Task: estimate the PBEsol result for Ti diffusion along the Σ7 (21-30)[0001] symmetric tilt grain boundary in hcp Ru (remark: the same calculation in r2SCAN missed its lab check; may depend on the cell's width).
Answer: energy barrier for Ti interstitial or interstitialcy migration along [0001] 1.68 eV and energy barrier for Ti interstitial or interstitialcy migration along [4-510] 4.06 eV

Q: What does rev-vdW-DF2//r2SCAN+rVV10 give for the reaction O-In(NMe2)2* + H2O → O-In(NMe2)(OH)* + HNMe2 (co-reactant's ligand exchange; following O-H* + In(NMe2)3 → O-In(NMe2)2* + HNMe2; the grafted In is bonded to two O of the surface) on bixbyite In2O3(111) with a bridging hydroxyl coverage of 3.4 OH/nm² (lateral cell area of 1.78 nm²) (remark: not checked against measurements)?
A: The adsorption energy of the reactant before it reacts (negative values mean binding) is -1.13 eV, the reaction energy with both reactants and products at infinite separation is -0.05 eV, the reaction energy at the most stable site found, from separated reactants to separated products is -0.10 eV, the energy of reaction from isolated reactants to adsorbed products, before any product desorbs is -0.78 eV and the E_des of the gaseous product is 0.73 eV.

Q: What does PBE0-D3(BJ)/SMD//B3LYP-D4 give for the aqueous cleavage of the Zr-O bond of Zr(OH)3-OZr(OH)3 (a cluster model of ZrO2) by HF2⁻ with NH4⁺ (3 further explicit waters, etchant at 1 mol/L, its parts already together, an alternative to the lowest path found, a path on which the metal first binds the new group) (remark: this method missed its lab check; the metal has fewer neighbors than in many solids, so may react far more easily than its film; the metal may hold too few waters; ωB97M-V's barriers on metals are below measured ones; forms with a further bridge, which can be much lower, were left out)?
A: The Gibbs energy of activation at 25 °C taken as the largest increase from the reactants or any preceding minimum is 40.6 kJ/mol.

Q: What does binary-encounter-Bethe (BEB) theory on G0W0 levels//ωB97X-D3(BJ) give for gaseous Ir(O)H (name: hydridooxoiridium) (remark: not checked against measurements)?
A: The Maxwellian electron-impact ionization rate coefficient at Te = 2 eV is 3.7e-16 m³/s, the Maxwellian electron-impact ionization rate coefficient at Te = 3 eV is 2.6e-15 m³/s, the Maxwellian electron-impact ionization rate coefficient at Te = 5 eV is 1.5e-14 m³/s and the Maxwellian electron-impact ionization rate coefficient at Te = 10 eV is 6.7e-14 m³/s.

Q: What does r²SCAN give for a Zn atom (bonded to 5 O; 3.23 Å from the defect) at interstitial H (charge -1; as H on metal; nearest metals Ga at 1.6 Å, Zn at 2.5 Å, Zn at 3.0 Å, Zn at 3.1 Å and Zn at 3.2 Å) in a-GaZnO (Ga:Zn = 2:1) (remark: such values missed their lab check; a learned potential made the glass; usually not the lowest form at this charge)?
A: The zinc-67 quadrupolar coupling C_Q is 16.9 MHz and the EFG asymmetry parameter η is 0.19.

Task: estimate the r2SCAN+rVV10 result for the etch step *GaCl + HCl(g) → *GaCl-Cl + H (on 1 Sb) (HCl splitting its H-Cl bond; once the site has reacted with 1 HCl) on clean (110) facet of GaSb (1.58 nm² slab model) (remark: not checked against measurements; other bonds change too; the product isn't quite the equation's).
Answer: reaction energy from separated reactants to product -0.91 eV

Task: estimate the r2SCAN+rVV10 result for a gain peak (mostly the O-H stretch of hydrogen-bonded OH bonded to two Hf; the 3rd highest in wavenumber of 3 such) in the infrared difference spectrum (after less before, reacting groups only, field normal to the surface, 20 cm-1 line width) of the step O-H* + TaCl5 → O-TaCl4* + HCl on hydroxylated m-HfO2(-111) with 2.3 terminal and 2.3 bridging OH groups per nm² (A_cell = 1.3 nm²) (remark: not checked against measurements; the product may have lower forms).
Answer: infrared intensity per cell of a single line as high as the gain peak 25 km/mol

Task: estimate the HSE06-D3(BJ)//r2SCAN+rVV10 result for the ligand transfer F* + SiHCl3 → Cl* + SiHFCl2, which hands Cl to a top Zn atom (originally bonded to 4 F and 1 O) on fluorinated wz-ZnO(10-10), 11.9 F nm⁻² (A = 1.34 nm² per surface cell) (remark: not checked against measurements; includes a rearrangement after desorption; the by-product is still bonded; the ligand ends on another atom; the surface is metastable, as it has a lower form).
Answer: desorption energy (E_des) of the gas-phase product -0.99 eV

Q: What does r2SCAN with a full core hole give for an O atom (of a hydroxyl; neighbours Zn at 1.98 Å (which has 4 O), Zn at 2.00 Å (4 O), Zn at 2.13 Å (4 O); H at 0.968 Å; 0.97 Å from the defect) at interstitial H (charge +1; as a hydroxyl; nearest metals Zn at 2.5 Å, Zn at 2.5 Å, Zn at 2.6 Å, Zn at 2.7 Å and Zn at 2.8 Å) in a-InZnO (In:Zn = 1:5) (1 eV smearing, energy calibration from the experimental ZnO peak position) (remark: not checked against measurements; a learned potential made the glass; includes a lasting rearrangement of the glass)?
A: The absolute height of the 1st of 3 peaks in the oxygen K-edge absorption spectrum is 1.33 Mb, the O K-edge XANES peak height (absolute cross section, 2nd of 3 peaks) is 1.00 Mb and the O K-edge XAS peak height (absolute cross section, 3rd of 3 peaks) is 0.54 Mb.

Task: estimate the r2SCAN+rVV10//rev-vdW-DF2 result for adsorbed HCOOH on Ir(100) (remark: the same calculation in rev-vdW-DF2 missed its lab check).
Answer: adsorption energy ΔE_ads (exothermic negative) -1.06 eV and ΔEf (vs. H2O(g), CH4(g), H2(g)) 1.20 eV

Task: estimate the DD-PBE0 on HSE06 geometries result for interstitial hydrogen paired with fluorine at the oxygen position in zircon-type HfO4Si (charge +1, spin 1/2, about C1 symmetry, nucleus: O with 1 Si at 1.61 Å and 2 Hf at 2.15 to 2.25 Å, 2.06 Å from the atom with the most spin) (remark: this charge is never the stable one).
Answer: isotropic ¹⁷O HFCC -47.1 MHz, anisotropic ¹⁷O hyperfine coupling constant b (A∥ = a + 2b) -15.2 MHz, electric quadrupole interaction constant eQV_zz/h of O-17 -3.01 MHz and net unpaired spin inside the atomic Voronoi polyhedron 0.084 electrons

Task: estimate the rev-vdW-DF2 result for the surface step WOCl4* + H* → WOCl3* + HCl* on Si-terminated tetragonal WSi2(112) with 7.2 H per nm² already adsorbed (lateral cell area: 1.24 nm²) (remark: the barrier may be too high, as the path starts above the reactants' lowest state; the layer rearranges into a higher form than its reference, and a lower one may exist; the barrier may be too low, as DFT didn't follow the whole path; DFT didn't follow the whole path; further bonds break past the saddle).
Answer: length of the breaking W-Cl bond in the transition state 2.59 Å, dTS(Cl-H), forming bond 1.51 Å, modulus of the imaginary harmonic frequency of the transition structure on a rigid slab 302 1/cm, Bader charge on the adsorbate in the transition state (net) -0.76 e and zero-point energy contribution to the forward activation barrier -0.12 eV